SiO₂ (amorphous, F coverage 4.1 nm⁻²), etch step (*O)SiF3 + NF3(g) → *ONF2 + SiF4(g) (NF3 breaking the last Si-O back bond; once the site has reacted with 2 HF), scission of the 1.60 Å bond at the Si with starting bonds Si-F 1.56, 1.57, 1.57 Å and Si-O 1.60 Å, in-plane cell area 1.45 nm² by r2SCAN+rVV10 (remark: one patch of a glass that a learned potential made; one site of one small amorphous model; the surface is metastable, as it has a lower form) => dipole moment change Δμ_z per cell (z pointing out of the surface, after minus before the step, any volatile product removed) -0.27 e Å
OH-terminated Si(111) (one OH per top-layer Si), etch step (*Si)3Si(OH) + HBr(g) → (*Si)2SiBr(OH) + *SiH (HBr breaking the Si-Si back bond), 1.15 nm² slab model by r2SCAN+rVV10 => dipole moment change Δμ_z per cell (z pointing out of the surface, after minus before the step, any volatile product removed) -0.21 e Å